Calculated properties

LC-ωPBE-D3(BJ)/SMD//B3LYP-D4 predicts that the Si–H bond-breaking reaction of Si(GeH3)2(OH)–H, a cluster model for SiGe, with OH⁻(aq) (with 3 extra explicit water molecules and 1 M etchant, via an associative route) (remark: this method missed its lab check) has a ΔG(separated reactants → reactant complex) at 25 °C of -11.0 kJ/mol, a G(TS1) − ΣG(isolated reactants) at 25 °C (Si–O bond formation and 2 H transfers) of 50.5 kJ/mol, a Gibbs free energy of the first intermediate (adduct) relative to the separated reactants at 25 °C of 16.6 kJ/mol, a G(TS2) − G(separated reactants) for the Si–H bond-breaking step at 25 °C of 51.6 kJ/mol, a relative Gibbs energy ΔG of INT2 (bond cleaved, incoming group bound to the central atom, 25 °C, separated reactants as zero) of 33.2 kJ/mol and a Gibbs free energy of the product complex relative to the separated reactants at 25 °C of -75.4 kJ/mol.

r²SCAN-D4/SMD//B3LYP-D4 predicts that the aqueous hydrolysis of the Si-N bond of Si(NHSiH3)2F-NHSiH3 (Si3N4 cluster model) assisted by F⁻ (with 3 extra explicit water molecules and 1 M etchant, via an associative route) (remark: this method missed its lab check) has a ΔG(separated reactants → reactant complex) at 25 °C of 18.3 kJ/mol, a free energy of TS1 (Si–O formation with H transfer) relative to the isolated reactants at 25 °C of 55.6 kJ/mol, a Gibbs free energy of the first intermediate (adduct) relative to the separated reactants at 25 °C of 32.4 kJ/mol, a ΔG‡ of TS2 (2 H transfers) measured from the separated reactants at 25 °C of 41.2 kJ/mol, a G(INT2, adduct) − G(separated reactants) at 25 °C of 11.4 kJ/mol and a Gibbs free energy of the product complex relative to the separated reactants at 25 °C of -16.8 kJ/mol.

PBE0-D3(BJ)/SMD//B3LYP-D4 gives the Si–O bond-breaking reaction in the etching of SiO2 by aqueous OH⁻ with N(CH3)4⁺, modeled by the Si(OH)2F-OSiH3 cluster (3 extra explicit H2O, [preassociated etchant] = 1 M, associative mechanism) (remark: this method missed its lab check) a ΔG(separated reactants → reactant complex) at 25 °C of -32.8 kJ/mol, a G(TS1) − ΣG(isolated reactants) at 25 °C (Si–O bond formation and 2 H transfers) of 23.6 kJ/mol, a ΔG(separated reactants → intermediate adduct) at 25 °C of -23.8 kJ/mol, a G(TS2) − G(separated reactants) for the Si–O bond-breaking step at 25 °C of 13.3 kJ/mol and a Gibbs free energy of the product complex relative to the separated reactants at 25 °C of -39.4 kJ/mol.

DLPNO-CCSD(T)/CBS//B3LYP-D4 plus ωB97M-V/SMD solvation predicts that the breaking of the silicon–silicon bond in SiH3-SiH3 (a molecular model of silicon) by the H2F3⁻ ion in water (with 3 extra explicit water molecules and 1 M etchant, via an associative route) (remark: this method missed its lab check) has a ΔG(separated reactants → reactant complex) at 25 °C of 30.6 kJ/mol, a G(TS1) − ΣG(isolated reactants) at 25 °C (Si–F bond formation and 2 H transfers) of 83.8 kJ/mol, a ΔG(separated reactants → intermediate adduct) at 25 °C of 73.3 kJ/mol, a Gibbs free energy of TS2 (Si–Si cleavage with 2 H transfers) relative to the separated reactants at 25 °C of 103.6 kJ/mol and a Gibbs free energy of the product complex relative to the separated reactants at 25 °C of -69.2 kJ/mol.